First-principles data

hydroxylated (001) surface of anatase TiO$_{2}$ with 4.7 terminal OH groups per nm², Si atom (in Cl5Si2; bonded to 3 Cl and Si) of the adsorbed product of the step O-H* + Si2Cl6 → O-Si(SiCl3)Cl2* + HCl (SiCl3 = trichlorosilyl), adsorbate coverage of 0.78 per nm²; r²SCAN+rVV10 (remark: the real surface's full reconstruction is left out; the product may have lower forms); Si-Cl bond distance: 2.04 Å; d_Si-Si: 2.35 Å; height relative to the topmost heavy atom of the surface before adsorption: 2.2 Å
dimerized (100) surface of Si$_{0.5}$Ge$_{0.5}$ with (2×1) periodicity and one chlorine atom adsorbed on each dimer atom, surface Si atom (bonded to Cl and 2 Si, and to C of the adsorbate; 2.0 Å below the adsorbate-free surface's top heavy atom) beside reacted C2H4 (inserted into a surface Ge-Si bond), adsorbate coverage of 0.82 per nm²; r²SCAN+rVV10 (remark: one random arrangement of the alloy; other products may be lower); Si-Cl bond distance: 2.05 Å; d$_{min}$(Si–Si): 2.35 Å; upper end of the Si–Si bond-length range: 2.36 Å; surface–adsorbate Si–C bond length: 1.88 Å